Calculated properties

crystal; space group; system; functional; remark; result
ordered AlAs0.5P0.5; P-4m2, no. 115; -; r²SCAN+rVV10; -; ΔHf -0.66 eV/atom
V3Ga2N; P4_132, no. 213; (211) slab; r²SCAN; -; workfunction 3.94 eV
Nb3AlC2; P63/mmc; -; GGA-PBEsol; -; "calculated density 6.91 g/cm^3; energy above the lowest-energy combination of other phases -11 meV atom⁻¹; DOS(EF) 0.28 per eV per atom"
RhPdB; Fdd2, no. 43; -; r²SCAN; -; "elastic shear modulus 66 GPa; Young's modulus 180 GPa"
MgAg5Al2; Fmm2, no. 42; -; G0W0 from r²SCAN; -; "excited-electron lifetime at 2 eV from one-shot GW 15.8 fs; electron IMFP at 2 eV (G0W0) 15.0 nm; electron IMFP at 5 eV (G0W0) 3.2 nm; τh at 2 eV (G₀W₀) 11.4 fs; hot-hole inelastic mean free path λh at 2 eV from one-shot GW 9.2 nm"
Sc2Ti3Ge4; P2_1/c, no. 14; -; r²SCAN; -; ΔHf -0.86 eV/atom
CaMgB2O5; P2_1/c, no. 14; gap: HSE06, wavelength: 589, thickness: 500; r²SCAN with independent particles and HSE06's gap, at 589 nm; -; "refractive index at 589 nm (for photon energies below the direct gap) 1.67; birefringence Δn at 589 nm for a photon energy below the direct gap 0.042"
CeTh3O8; R-3m, no. 166; -; the Bethe-Salpeter equation (on r²SCAN's bands); -; "lowest singlet exciton binding energy from the Bethe–Salpeter equation 0.690 eV; E(S1) − E(T1) 111.7 meV; oscillator strength of the first bright exciton along its strongest polarization direction 0.5 per nm³; total oscillator strength of the first bright excitonic transition 0.34 per nm³; splitting between the lowest singlet and the first non-dark singlet 17 meV; splitting between the lowest singlet and the lowest bright exciton 17 meV"
NaBaBi; P-62m; -; HSE; -; ΔHf -0.92 eV/atom
YAlCO; R-3m, no. 166; -; r²SCAN; -; electronic dielectric permittivity εel (r2SCAN meta-GGA) 6.30
Fe3Co4Ga; P-4m2; -; r²SCAN; -; "elastic shear modulus 87 GPa; Young's modulus 225 GPa"
Sr3CrS5; P6_3/mcm, no. 193; (0001) slab; r²SCAN; perhaps lowered by a distortion; surface formation energy 0.64 J m-2